When a C atom (in C4F3; bonded to F and C, and to 3 W of the surface) of reacted hexafluorobutadiene (split into 3 × F (on W) and C4F3 (on W)) on bare W(110) (coverage 0.88 per nm²) is calculated with r2SCAN+rVV10 (remark: other products may be lower), the C–F bond length is 1.36 Å, the r(C-C) is 1.46 Å, the shortest C(adsorbate)–W(surface) bond length is 2.25 Å, the max. C-W bond length (adsorbate-substrate) is 2.31 Å and the vertical distance above the highest heavy atom of the adsorbate-free surface is 1.5 Å. When a C atom (bonded to 3 F and C) of gaseous trifluoroacetylacetone (enol) (Htfac) (isolated molecule) is calculated with r2SCAN+rVV10, the C–F bond length is 1.34 Å and the r(C-C) is 1.54 Å. When a C atom (in C4HF5; bonded to 2 F and C) of reacted hexafluorobutadiene (split into C4HF5 (with H from the slab, on N) and F (with no bond to the surface)) on (0001) face of AlN with three quarters of its outermost aluminum atoms bound to NH2 and the remainder to NH3 (coverage 1.00 per nm²) is calculated with r2SCAN+rVV10 (remark: the slab has an unscreened polarization field; other products may be lower), the C–F bond length is 1.32 Å, the r(C-C) is 1.32 Å and the vertical distance above the highest heavy atom of the adsorbate-free surface is 3.0 Å. When a C atom (in CF2; bonded to 2 F, and to O and Si of the surface) of reacted CF2 (turned into CHF2O (with OH from the slab, on Si)) on low-cristobalite SiO2 (101) facet terminated by single silanols at 4.9/nm² (coverage 0.61 per nm²) is calculated with r2SCAN+rVV10 (remark: other products may be lower), the C–F bond length is 1.37 Å, the C–O bond length to the surface is 1.38 Å, the C–Si bond length to the surface is 1.91 Å and the vertical distance above the highest heavy atom of the adsorbate-free surface is 0.4 Å.